A neutral Ni-on-Cr antisite in CrNi3Te4 (P-43m) (32-atom cell) was studied in DFT (r2SCAN), where its density of states within about 0.4 eV of the Fermi energy equals 0.729 states/eV per atom, its DOS spin polarization near EF equals 7.12 %, its total spin moment ms of the cell equals 4.246 μ_B and its largest atomic spin magnetic moment equals 2.905 μ_B.

Within LAK, a neutral P vacancy in CaPt4P2 (P42/mnm) (28-atom cell, from the pure elements) (remark: doubtful: it includes the strain energy of another functional's geometry) is found to have an energy of formation of 1.13 eV.

Within DFT-LDA, theta-Al2O3 (C2/m) is found to have a computed minimum direct energy gap of 4.870 eV. Experiment gives Al2O3 (sapphire, R-3c) a band gap of 9.25 eV.

Within rev-vdW-DF2, the (100) face of Au3InSbBi (P21/m, no. 11) (14.8 Å film) (remark: doubtful: it includes the strain energy of another functional's geometry) is found to have a specific surface energy of 0.58 J m⁻².

Within r2SCAN+D3(BJ)+SOC, a neutral Bi vacancy defect in Ca2SnBi4 (I4/mmm, no. 139) (28-atom cell) is found to have a density of states within about 0.4 eV of the Fermi energy of 0.468 states/eV per atom.

Y substituting for Nb (site 3 of 3) in Nb5Si3 (Fmmm) (1 in 20) was studied in optB86b-vdW (remark: doubtful: it includes the strain energy of another functional's geometry), where its substitution energy equals 0.56 eV.

Within hybrid DFT (HSE06), a neutral In vacancy in CuIn4AlO8 (F-43m) (28-atom cell) is found to have a density of states within about 0.4 eV of the Fermi energy of 0.003 states/eV per atom, a total spin moment ms of the cell of 3 μ_B and a largest atomic spin magnetic moment of 0.952 μ_B.

Within r2SCAN+rVV10, TiCu2Ni3 (Imm2, no. 44) is found to have a density of states within about 0.4 eV of the Fermi energy of 0.694 states/eV per atom and a ΔH_mix relative to TiCu5 (F-43m) and TiNi5 (F-43m) of 6.267 meV/atom.

Within EAM (force field), FeNi2 (I41/amd, no. 141) is found to have an elastic constant C44 of 226.7 GPa, a polycrystalline Poisson's ratio ν (Hill average) of 0.275, a longitudinal sound velocity vl (polycrystalline) of 7.338 km/s, a S-wave velocity of the polycrystalline material of 4.090 km/s and a Debye characteristic temperature from elastic data of 621.2 K.

The (10-10) face of SrRh2 (P63/mmc, no. 194) (14.0 Å film) was studied in DFT (PBEsol), where its WF equals 2.64 eV.

The (110) face of ordered AlP0.5Sb0.5 (I-42d, no. 122) (8.2 Å film) was studied in HSE12, where its electron affinity χ equals 4.00 eV.

Within DFT-LDA, a neutral Sc vacancy defect (8-fold site) in Mg5Sc3 (Cmmm, no. 65) (32-atom cell, Mg-rich) (remark: doubtful: it includes the strain energy of another functional's geometry) is found to have an energy of formation of 1.02 eV.

Within BLYP, diplatinum silicide (P31m, no. 157) is found to have a density of states within about 0.4 eV of the Fermi energy of 0.217 states/eV per atom.

A substitutional Cl impurity at the Se site in BeZn3Se4 (P-43m, no. 215) (1 in 16) was studied in r2SCAN0, where its computed maximum bandgap in the neighbourhood of the Fermi energy equals 1.914 eV, its computed electronic gap between occupied and empty levels equals 1.205 eV, its total spin moment ms of the cell equals 1 μ_B and its largest atomic spin magnetic moment equals 0.064 μ_B.

Within hybrid DFT (HSE06), ZrInSb2 (Amm2, no. 38) is found to have a density of states within about 0.2 eV of the Fermi energy of 0.243 states/eV per atom and an average Fermi velocity of 8.613 10⁵ m/s.

Within DFT (r2SCAN), Co4Ga (I4/m, no. 87) (remark: doubtful) is found to have a volume per atom of 11.5 Å³ per atom.

A substitutional Cd impurity at the Ag site (next to 5 Ag and 5 Sc) in Sc2AuAg3 (P4mm, no. 99) (1 in 12) was studied in r2SCAN-L, where its density of states within about 0.4 eV of the Fermi energy equals 0.389 states/eV per atom.

Within mTASK, the (0001) face of Mg2PtSn (P63/mmc, no. 194) (4.2 Å film) (remark: doubtful) is found to have a density of states within about 0.2 eV of the Fermi energy of 0.497 states/eV per atom.

Within r2SCAN+rVV10, Cs2FeH4 (I4/mmm, no. 139) (remark: doubtful: it includes the strain energy of another functional's geometry) is found to have a ΔHf of 0.03 eV atom⁻¹.

Within DFT (r2SCAN), Sr3Lu4O9 (R3, no. 146) is found to have an electron band mass of 0.42 m0.

WCo5PtAl (Amm2, no. 38) was studied in PET-OMat-S (machine-learned potential), where its volume per atom equals 12.2 Å³ per atom.

Within DFT (r2SCAN), a substitutional Sc impurity at the Ru site in L12 NbRu3 (1 in 24) is found to have a density of states within about 0.4 eV of the Fermi energy of 1.052 states/eV per atom.

PdAu8Zn6 (R-3, no. 148) was studied in hybrid DFT (HSE06) (remark: doubtful), where its density of states within about 0.4 eV of the Fermi energy equals 0.238 states/eV per atom.

Within TM, a neutral Sc antisite on the Bi site in ScBiO3 (P-1, no. 2) (30-atom cell, from the pure elements) (remark: doubtful: it includes the strain energy of another functional's geometry) is found to have an energy of formation of -4.91 eV.

Sc substituting for Ta (site 1 of 2) in 4Hb-TaSe2 (P63/mmc) (1 in 16) was studied in HISS (remark: doubtful: the cells may differ in a second way, such as a distortion that only some of them made, so their differences needn't come from the stated change), where its density of states within about 0.4 eV of the Fermi energy equals 0.360 states/eV per atom.

The (10-10) face of BaCu2Si (P63/mmc, no. 194) (10.7 Å film) was studied in DFT (r2SCAN), where its WF equals 2.79 eV.

The (001) face of PdAu2Al6 (Immm, no. 71) (12.6 Å film) was studied in hybrid DFT (HSE06), where its density of states within about 0.2 eV of the Fermi energy equals 0.332 states/eV per atom.

The (11-20) surface of ScMoC2 (P63/mmc) (4.7 Å film) was studied in hybrid DFT (HSE06) (remark: doubtful: it includes the strain energy of another functional's geometry), where its specific surface energy equals 2.69 J m⁻².

The (001) face of YNi2Zn4 (P42/mnm, no. 136) (4.0 Å film) was studied in DFT-LDA, where its WF equals 4.02 eV.

The (010) surface of Cd3Zn2Te5 (Cm) (8.9 Å film) was studied in BEEF-vdW, where its E_vac − E_VBM equals 5.50 eV.

A substitutional Au impurity at the Mg site (4-fold site) in MgV2O4 (R3m, no. 160) (1 in 4) was studied in DFT (PBEsol), where its substitution energy equals 5.65 eV.

The (11-20) surface of RuNi (P3m1) (3.9 Å film) was studied in MACE-MPA-0 (machine-learned potential), where its specific surface energy equals 2.47 J m⁻².